Computed values

compound	symmetry	method	result
tetragonal MnNaSb	P4/nmm	HSE06 hybrid DFT	calculated least direct gap 1.71 eV
Hf2Cl7	C2	r2SCAN+rVV10	calculated least direct gap 1.34 eV
monoclinic CuAg2AsS4	Pc	HSE06 hybrid DFT	calculated least direct gap 1.35 eV
cubic Ir2ZnSe4	Fd-3m	HSE06 hybrid DFT	calculated least direct gap 1.70 eV
Cs2TiOF4	P4mm	r2SCAN meta-GGA	calculated least direct gap 4.64 eV
tetragonal Cs2AlBO8H8	P-4	HSE06 hybrid DFT	calculated least direct gap 6.72 eV
tetragonal CaNaAs	P4/nmm	HSE06 hybrid DFT	calculated least direct gap 1.92 eV
orthorhombic CuRbH2	Immm	HSE06 hybrid DFT	calculated least direct gap 2.56 eV
orthorhombic Hg2AgTe2I	Imm2	HSE06+D3	calculated least direct gap 0.91 eV; density 7.34 g/cm³; energy above competing phases 26 meV/atom
Rb4(TeO3)Te	P3m1	HSE06 hybrid DFT	calculated least direct gap 3.54 eV
orthorhombic ordered Cs0.75Na0.25Ge	Cmcm	HSE06 hybrid DFT	calculated least direct gap 1.60 eV
tetragonal Ca8Sb4H2O	I4/mmm	HSE06 hybrid DFT	calculated least direct gap 1.52 eV